| Compound | System | Functional | Remark | Result |
|---|---|---|---|---|
| surface reaction N$_{2}$H$_{4}$(ads) → 2 NH$_{2}$(ads) on Mo(321) with 1.8 preadsorbed acetylacetonate ligands per nm² | 1.67 nm² cell, acac: acetylacetonate | optB88-vdW//rev-vdW-DF2 | the same calculation in rev-vdW-DF2 missed its lab check on clean surfaces' barriers; the layer has a lower arrangement that the search missed; any barrier to entering the layer is left out | E$_{TS}$ relative to the gas-phase reactant -1.65 eV |
| dissociation of adsorbed CH$_{3}$CH(CH$_{3}$)OH into adsorbed CH$_{3}$CH(CH$_{3}$)O and H on the Ru(0001) surface precovered with 1.9 MeCp ligands per nm² | supercell area of 1.59 nm² | rev-vdW-DF2 | this method missed its lab check on clean surfaces' barriers; any barrier to entering the layer is left out | E$_{TS}$ relative to the gas-phase reactant -0.20 eV |
| H$_{2}$O$_{2}$* → OOH* + H* on Ir(111) precovered with 2.9 CH$_{2}$CHCH$_{2}$/nm² | supercell area of 1.03 nm² | rev-vdW-DF2 | this method missed its lab check on clean surfaces' barriers; any barrier to entering the layer is left out | E$_{TS}$ relative to the gas-phase reactant -0.15 eV |
| C–O bond scission in CO* to give C* and O* on Rh(211) at a precoverage of 5.6 C/nm² | supercell area of 1.07 nm² | r²SCAN+rVV10//rev-vdW-DF2 | the same calculation in rev-vdW-DF2 missed its lab check on clean surfaces' barriers; the layer has a lower arrangement that the search missed; the layer rearranges into a lower form than its reference; the slab's lower magnetic state isn't used | E$_{TS}$ relative to the gas-phase reactant 0.38 eV; E$_{TS}$(covered) − E$_{TS}$(clean), both relative to the gas phase 1.08 eV |